Computed values

According to HISS, regular O site near the interface between amorphous InGaZnO₄ and amorphous Al₂O₃ on top of it (3.9 Å into the amorphous InGaZnO4 from interface 2, total charge +1, reaction: O-H → H on another O, sought towards the channel's middle) (remark: one path at one site in one model; may include a change elsewhere in the stack; the products have a lower arrangement; not checked against measurements) has a reverse energy barrier of 0.82 eV.
According to DFT (LDA), monoclinic (P21/c) ZrO2 with Se on 6.25% of the anion sites (fully relaxed Zr₃₂O₆₀Se₄ supercell) (remark: not checked against measurements) has a mean electronic dielectric constant of 6.21.